DFT results

baddeleyite-type hafnium oxide, Al(Hf)–F(i) pair, charge -1, spin 1/2, about C1 symmetry, nucleus: Hf with 7 O at 2.06 to 2.36 Å and 1 F at 2.20 Å, 2.24 Å from the atom with the most spin; DD-PBE0 on HSE06 geometries (remark: this charge is never the stable one; the isotropic part lacks core polarization); A_iso(¹⁷⁷Hf) -11.0 MHz; ¹⁷⁷Hf dipolar HFC A_dip (A∥ = A_iso + 2A_dip) 0.56 MHz